Computed values

wurtzite Al₀.₇₅Sc₀.₂₅N doped with 8.33% La on the cation sites, stress-free, one quasi-random Al32Sc12La4N48 cell / HSE06 (remark: not checked against measurements) / lattice constant a: 3.295 Å / lattice constant c: 5.089 Å
H₂O/C54-TiSi₂(001), clean surface, coverage 0.64 per nm², intact / optB88-vdW (remark: the thin slab distorts; the surface is metastable, as it has a lower form) / shortest bond from adsorbate O to surface Ti: 2.22 Å
4H-SiC (P63mc), Nb on Si's site, on the quasi-cubic site of Si, net spin 0 μB at charge +1 and 1 μB at charge 0 / HISS (remark: such values missed their lab check) / emission width at 0 K (electron capture at charge +1): 0.37 eV / emission width at 0 K (hole capture at charge 0): 0.39 eV
Ti-substituted Pca2₁ ZrO₂, 12.5% of cation sites, (001) film at +2% biaxial strain, one quasi-random Zr28Ti4O64 cell, single domain, axis 1 the long one and 3 along the polarization as counted from fluorite / r²SCAN+rVV10 (remark: not checked against measurements; the polar phase is strongly distorted) / elastic constant C44: 73 GPa / elastic constant C55: 22 GPa / elastic constant C66: 77 GPa
Si–N bond cleavage by HF together with H₃O⁺ in the silicon nitride cluster model Si(NH₂)₃-NHSiH₃ in aqueous solution, 3 further explicit waters, etchant at 1 mol/L, its parts already together, associative path / ωB97M-V/C-PCM//B3LYP-D4 (remark: this method missed its lab check) / Gibbs energy of the third intermediate relative to the separated reactants (adduct, 25 °C): -167.6 kJ/mol / Gibbs energy of the fourth intermediate relative to the separated reactants (adduct, 25 °C): -113.8 kJ/mol / Gibbs energy of the fifth transition state relative to the separated reactants (H transfer, 25 °C): -112.6 kJ/mol / Gibbs energy of the fifth intermediate relative to the separated reactants (adduct, 25 °C): -119.7 kJ/mol / Gibbs energy of the sixth transition state relative to the separated reactants (Si-N breaks, 25 °C): -113.4 kJ/mol / Gibbs energy of the product complex relative to the separated reactants (25 °C): -203.9 kJ/mol
bare Cu2O(111), ordered monolayer of the carboxylic acid C13H10O2 (R-COOH → RCOO* + H*, R = biphenyl-4-yl, H* on a surface anion), 4.84 molecules per nm², 3 per cell / r²SCAN+rVV10 on rev-vdW-DF2 geometries (remark: this kind of calculation missed its lab check; such changes were mostly too negative; a non-stoichiometric surface may be more stable; not every molecule is bonded to the surface; protons moved, so the layer isn't quite the equation's product; includes a rearrangement of the surface) / change in work function on coating (the step in the vacuum level, with no band bending): -2.07 eV
Ge, Mo at a substitutional site (MoGe), neutral, 2 unpaired electrons, 1e20 defects/cm³ / r²SCAN + T-matrix and Boltzmann transport (remark: this method missed its lab check; leaves out scattering by the defect's spin or reorientation) / mean phonon-defect scattering rate (0.5 THz): 0.040 ns⁻¹ / mean phonon-defect scattering rate (1 THz): 0.74 ns⁻¹ / mean phonon-defect scattering rate (1.5 THz): 5.9 ns⁻¹ / mean phonon-defect scattering rate (2 THz): 83 ns⁻¹ / mean phonon-defect scattering rate (3 THz): 60 ns⁻¹ / mean phonon-defect scattering rate (4 THz): 9.8 ns⁻¹
polar orthorhombic HfO₂ (Pca2₁, No. 29), Mg replacing Hf (MgHf), in its lowest form at each charge / DD-r²SCAN (remark: not checked against measurements) / relaxation volume (charge -2, Fermi level at the valence band top): 2.5 Å³ / relaxation volume (charge -2, Fermi level at the conduction band bottom): -1.1 Å³ / slope of the formation energy with tensile biaxial strain in the (001) plane (charge -2, Fermi level at the valence band top): -25 meV/% / slope of the formation energy with tensile strain under uniaxial stress along [100] (charge -2, Fermi level at the valence band top): 28 meV/%
amorphous In-Ga-Zn oxide (In:Ga:Zn = 4:1:1), In atom (bonded to 5 O and 1 H; to 6 O without the defect; 1.90 Å from the defect) at an O vacancy holding two H (charge 0; as two H on metals; the missing O was bonded to 2 In, 1 Ga and 1 Zn; nearest metals Ga at 2.0 Å, In at 2.4 Å, Zn at 2.4 Å, In at 2.5 Å and In at 3.2 Å) / r2SCAN (remark: such values missed their lab check, which had only other elements; a learned potential made the glass) / quadrupole coupling C_Q of ¹¹⁵In: 173 MHz / field-gradient asymmetry η: 0.87
non-crystalline InGaZnO₄, Zn atom (bonded to 5 O; 3.69 Å from the defect) at interstitial H (charge -1; as H on metal; nearest metals In at 1.9 Å, Ga at 2.0 Å, Zn at 2.6 Å, Ga at 3.1 Å and Zn at 3.4 Å) / HSE06 on r²SCAN geometries (remark: such values missed their lab check; a learned potential made the glass; usually not the lowest form at this charge; the sign means little, as η is near 1) / quadrupole coupling C_Q of ⁶⁷Zn: 18.5 MHz
one germanium atom incorporated on the cobalt sublattice of CoAl at 0.2 Å below the Al/Co-terminated (110) face / RPBE on rescaled rev-vdW-DF2 geometries (remark: the same calculation in rev-vdW-DF2 missed its lab check on pure metals) / substitution energy (Ge taken from solid Ge, Co returned to ferromagnetic solid Co): 0.21 eV / segregation energy (from the like site 4.1 Å deep, negative if this site is favored): -2.41 eV
amorphous In-Zn oxide (In:Zn = 1:1), O atom (bonded to 2 In and 2 Zn; 2.74 Å from the defect) at an O vacancy holding one H (charge +1; as H on metal; the missing O was bonded to 1 In and 3 Zn; nearest metals Zn at 1.9 Å, Zn at 2.0 Å, Zn at 2.2 Å, In at 2.4 Å and Zn at 3.0 Å) / HSE06 on r²SCAN geometries (remark: such values missed their lab check; a learned potential made the glass; the sign means little, as η is near 1) / quadrupole coupling C_Q of ¹⁷O: -2.59 MHz
cubic CoSi₂ (Fm3̄m, No. 225), Ni diffusion by exchange with a vacancy, on Co's site, paired with a vacancy of Co, rich limits set by the pure elements or spontaneous vacancies, ignoring other compounds / PBEsol on r²SCAN geometries (remark: the same calculation in r2SCAN missed its lab check; an upper bound; diffusion in real samples may be far faster) / activation energy of diffusion with equilibrium vacancies (Co-rich): 4.93 eV / activation energy of diffusion with equilibrium vacancies (Si-rich): 3.20 eV
Si3Ge (P-4m2) with P on 12.5% of the Ge sites (1.5×10²¹ cm⁻³), ordered alloy, periodic array of neutral dopants, at the undoped r2SCAN lattice, no spin-orbit coupling / HSE06 on r²SCAN geometries (remark: not checked against measurements) / dopant scattering potential for electrons (rms matrix element times cell volume, between states 1.14 Å⁻¹ apart and 0.20 eV from the band edge): 27 eV Å³
bare (100) face of TiN, trichloro(cyclopentadienyl)hafnium adsorbed, 1.16 nm² cell / r²SCAN+rVV10 / change in the cell's dipole moment on adsorption (positive if its positive end points outward): -0.34 e Å / change in work function on adsorption: 0.49 eV / zero-point correction to the adsorption energy: 0.04 eV / harmonic entropy of adsorption (250 °C, 1 bar): -222 J/(mol K)
amorphous Ta2O5 with 4.7 OH per nm², inhibitor layer of 3-hexyne (bound by hexyne + H* → C6H11*), 1.27 nm² cell / optB88-vdW//r²SCAN+rVV10 (remark: r2SCAN+rVV10 missed its lab check on layers' densities and losses; one patch of a glass that a learned potential made; the slab has a lower form; this layer may not form) / reaction energy per added molecule (from 0 to 0.8 per nm²): -2.09 eV / reaction energy per added molecule (from 0.8 to 1.6 per nm²): -1.97 eV / reaction energy per added molecule (from 1.6 to 2.4 per nm²): -1.90 eV / reaction energy per added molecule (from 2.4 to 3.1 per nm²): -1.92 eV / reaction energy per added molecule (from 3.1 to 3.9 per nm²): -1.34 eV
GeI₄ in solid form, molecular crystal, space group Pa-3, 8 formula units per primitive cell, hypothetical packing copied from the Si analogue / rev-vdW-DF2 / mean Ge-I bond length: 2.550 Å / shortest intermolecular I-I contact: 4.04 Å
gaseous tetraisopropoxozirconium (Zr(OiPr)4), Zr atom (bonded to 4 O), isolated molecule / PBEsol ΔSCF on r²SCAN+rVV10 geometries (remark: its lab check passed, but lacked some of these elements; less sure for a transition metal in a compound) / core-level Zr 3d5/2 binding-energy shift (relative to Zr bonded to 4 Cl in gaseous ZrCl4): -2.69 eV
isolated neutral Ga–Nb atom pair, lowest electronic state found, relative to the separate atoms / scalar-relativistic CCSD(T) (remark: not checked against measurements; less sure, as one determinant describes the pair poorly) / interaction energy (1.5 Å apart): 16.42 eV / interaction energy (1.6 Å apart): 10.22 eV / interaction energy (1.8 Å apart): 3.476 eV
gas-phase reaction Cr(C6H6)(CO)3 → Cr(C6H6)(CO)2 + CO / a collision-limit estimate on PBE0-D3(BJ) (remark: not checked against measurements; a ground state's spin is unsure) / log10 of an upper bound on the high-pressure rate constant in s⁻¹ (200 °C): -2.5 / log10 of an upper bound on the high-pressure rate constant in s⁻¹ (300 °C): 1.3 / log10 of an upper bound on the high-pressure rate constant in s⁻¹ (400 °C): 3.9
(0001) surface of β-Si₃N₄ bearing 6.0 NH₂ and 6.0 NH per square nanometer, band of the rock of NH2 bonded to Si (3 modes per cell) at the reacting site before the step N-H* + HfCp(NMe2)3 → N-Hf(C5H5)(NMe2)2* + HNMe2, 1.5 nm² cell / r²SCAN+rVV10 (remark: such values missed their lab check in r2SCAN+rVV10) / harmonic wavenumber of the band's lowest mode: 853 cm-1 / harmonic wavenumber of the band's highest mode: 898 cm-1 / harmonic wavenumber (as seen by a field normal to the surface): 886 cm-1 / harmonic wavenumber (as seen by a field parallel to the surface): 875 cm-1
gaseous GeMe2Et⁻, singlet, anion of: ethyldimethylgermanium / ωB97X-D3(BJ) / Ge-C distance (center to ligand): 2.042 Å / C-Ge-C angle: 96 degrees
Si3Ge (P-4m2) with P on 4.17% of the Si sites (1.5×10²¹ cm⁻³), ordered alloy, periodic array of neutral dopants, site beside 4 Si, at the undoped r2SCAN lattice, site symmetry -42m, no spin-orbit coupling / r2SCAN (remark: not checked against measurements; another form is close in energy, and other methods may prefer it) / number of free electrons per dopant: 1
one Y atom on free-standing monolayer 1T-PtS2 with one S vacancy in the upper face, where it lands from below / r²SCAN+rVV10 / Bader charge of Y: 1.88 e / Hirshfeld moment of Y: 0.01 μB / net spin moment: 1 μB / shortest Y-S distance: 2.51 Å / shortest Y-Pt distance: 2.67 Å
Ir bulk crystal (Fm-3m), etch reaction Ir(s) + 2 HCl(g) + 3 CO(g) → IrCl2(CO)3(g) + H2(g) / RPBE//r²SCAN+rVV10 (remark: only r2SCAN+rVV10 has a lab check's verdict) / overall reaction energy per atom removed: -1.23 eV
cubic Si (Fd3̄m, No. 227), (111) cleavage with Bi replacing Si atoms at the fracture plane, 1.95 Bi per nm² or 1 per 4 primitive cells of the plane, neutral cell, cut between atomic planes 2.36 Å apart / r2SCAN (remark: not checked against measurements; may depend on the slab's thickness; less certain, as the guest may lift the face's reconstruction) / change in the relaxed work of separation per Bi atom (its segregation energy from the crystal to the new surface, negative if it embrittles): -2.24 eV / relative change in the relaxed work of separation (from the pure crystal's): -23.1 % / relaxed work of separation (both faces together): 2.33 J/m²
clean copper (111) surface, reaction RuCpEt(CO)2 → C9H9O2Ru* + H* (by C-H scission; RuCpEt(CO)2 = dicarbonyl(cyclopentadienyl)(ethyl)ruthenium), 0.88 nm² cell / rev-vdW-DF2//r²SCAN+rVV10 (remark: not checked against measurements) / reaction energy (from the separated reactants to the adsorbed products): -0.14 eV
gaseous Mo(iPrCp)⁻, septet, anion of: (isopropylcyclopentadienyl)molybdenum / ωB97M-V//ωB97X-D3(BJ) / electronic energy of the triplet relative to the septet: 0.62 eV / electronic energy of the quintet relative to the septet: 0.62 eV
gaseous dicobalt octacarbonyl (Co2(CO)8), O atom (bonded to C; O-C 1.14 Å; one of 6 alike), isolated molecule / r²SCAN ΔSCF on r²SCAN+rVV10 geometries / core-level O 1s binding energy (from the vacuum level, calibrated to one measured line): 540.15 eV / core-level O 1s binding-energy shift (relative to O bonded to 2 H in gaseous H2O): 0.25 eV / initial-state part of the O 1s shift (relative to O bonded to 2 H in gaseous H2O): 2.84 eV / final-state (screening) part of the O 1s shift (relative to O bonded to 2 H in gaseous H2O): -2.59 eV
MgO (Fm-3m), vacancy of Mg next to interstitial H, charge 0, spin 1/2, about C4v symmetry, nucleus: O with 5 Mg at 2.02 to 2.06 Å, 3.05 Å from the atom with the most spin, mean of 4 alike / PBEsol on HSE06 geometries (remark: HSE06, which gave the structure, may spread the hole too far) / isotropic ¹⁷O hyperfine coupling a: -1.51 MHz / axial ¹⁷O hyperfine coupling b (A∥ = a + 2b): -7.01 MHz / quadrupole coupling eQVzz/h of ¹⁷O: 0.88 MHz / net spin on the atom (in its Voronoi cell): 0.045 electrons
gaseous BMe2(iPr)⁺, doublet, cation of: isopropyldimethylborane / ωB97X-D3(BJ) / zero-point energy: 4.577 eV
a-InGaZnO (In:Ga:Zn = 3:1:1), O atom (bonded to 2 In and 1 Ga; to 2 In and 2 Ga without the defect; 3.35 Å from the defect) at an O vacancy (charge 0; the missing O was bonded to 2 In and 1 Zn; nearest metals In at 2.0 Å, Zn at 2.1 Å, In at 2.6 Å, In at 2.7 Å and Ga at 3.4 Å) / HSE06 on r²SCAN geometries (remark: such values missed their lab check; a learned potential made the glass; it may ionize in a larger cell) / quadrupole coupling C_Q of ¹⁷O: 4.64 MHz